Computed values

* Bi$_{2}$La$_{2}$NiPd (No. 187): PBEsol formation energy per atom -0.76 eV per atom
* SnSb2O6 (C2/c): r²SCAN formation energy per atom -1.51 eV per atom
* FeMnNiPt (No. 99): PBEsol (remark: not the ground state) formation energy per atom 0.00 eV per atom
* C$_{2}$CoRh$_{4}$Sc$_{3}$ (No. 127): PBE formation energy per atom -0.44 eV per atom
* Ga$_{2}$GeSiY$_{3}$ (No. 8): r²SCAN formation energy per atom -0.82 eV per atom
* Ga$_{2}$LaMgNi$_{2}$ (No. 164): HSE06 (remark: doubtful: it includes the strain energy of another functional's geometry) formation energy per atom -0.52 eV per atom
* GeBiSe3 (R-3): LDA formation energy per atom -0.30 eV per atom
* CuGeZr (No. 139): OFR2 formation energy per atom -0.63 eV per atom
* BaBi2Se6 (P-31m): LDA (remark: doubtful: it includes the strain energy of another functional's geometry) formation energy per atom -0.41 eV per atom
* Ta3Cr2 (I4/mmm): RPA@r²SCAN formation energy per atom 0.00 eV per atom
* CrNV$_{2}$Zn (No. 123): r²SCAN (remark: doubtful) formation energy per atom -0.47 eV per atom
* CrPPdPt$_{4}$ (No. 123): HSE06 (remark: doubtful: it includes the strain energy of another functional's geometry) formation energy per atom -0.51 eV per atom
* PbS$_{6}$Sr$_{5}$ (No. 162): WC (remark: doubtful: it includes the strain energy of another functional's geometry) formation energy per atom -1.84 eV per atom
* Cl$_{6}$CsTc (No. 166): LDA formation energy per atom -1.35 eV per atom
* Ag$_{3}$SbSn$_{2}$ (No. 123): TM (remark: doubtful: it includes the strain energy of another functional's geometry) formation energy per atom 0.04 eV per atom
* BaGe2 (I4/mmm): PBEsol formation energy per atom -0.35 eV per atom